First-principles data

gas-phase dissociative electron attachment e⁻ + Si(NMe2)3(NEtMe) → Si(NMe2)2(NEtMe)⁻ + NMe2 by r2SCAN-D4//ωB97X-D3(BJ) (remark: not checked against measurements) → thermochemical reaction threshold ΔE(0 K) 2.93 eV
the gas-phase dissociative ionization e⁻ + ZnMe(OAc) → ZnMe⁺ + OAc + 2 e⁻ by PBE0-D3(BJ)//ωB97X-D3(BJ) (remark: not checked against measurements) → thermochemical reaction threshold ΔE(0 K) 11.62 eV
gas-phase dissociative electron attachment e⁻ + NbMe → Nb⁻ + CH3 by B2GP-PLYP-D3(BJ)//ωB97X-D3(BJ) (remark: not checked against measurements; an atom's spin-orbit lowering may be too small) → thermochemical reaction threshold ΔE(0 K) 1.87 eV
dissociative electron attachment to gas-phase C3H6 producing C2H3⁻ and CH3, parent molecule: propene by r2SCAN-D4//ωB97X-D3(BJ) (remark: not checked against measurements) → thermochemical reaction threshold ΔE(0 K) 3.49 eV